According to DFT-r2SCAN, the HfCoIrSi2 (1 1 0) surface [Cmme] (film thickness 9.5 Å) has a net magnetization of 0.12 μB/atom.
At the DFT-r2SCAN level, an atomically thin sheet of chromium sulfur bromide [Pmmn] (2 layers thick) shows a net magnetization of 1.00 μB/atom.
At the DFT-PBEsol level, the HfVO4 (0 1 0) surface [Cmmm] (film thickness 9.9 Å) shows a net magnetization of 0.17 μB/atom.
According to DFT-PBEsol, the FeCo2 (11-20) surface [P-6m2] (film thickness 3.7 Å) has a net magnetization of 2.13 μB/atom.
At the DFT-PBE level, the Fe2NiSi (1 1 0) surface [F-43m] (film thickness 3.9 Å) shows a net magnetization of 1.27 μB/atom.
At the WC level, Hf3Ti3Cr2N8 [Immm] shows a net magnetization of 0.32 μB/atom.
At the DFT-PBEsol level, the (311) surface of Ni [Fm-3m] (9.4 Å film) shows a net magnetization of 0.66 μB/atom.
At the DFT-PBE level, Co5Pd2 [C2/m] shows a net magnetization of 1.33 μB/atom.
At the DFT-PBE level, VCo3N [Pm-3m] shows a net magnetization of 0.92 μB/atom.
At the PW91 level, the L10 FeNi (1 1 0) surface (film thickness 3.5 Å) shows a net magnetization of 1.79 μB/atom.
According to DFT-PBEsol, Mn3CoIr2Ge6 [Cmmm] has a net magnetization of 0.44 μB/atom.
According to DFT-PBE, the (11-20) surface of CrSe [P63/mmc] (7.4 Å film) (remark: not the ground state) has a net magnetization of 1.87 μB/atom.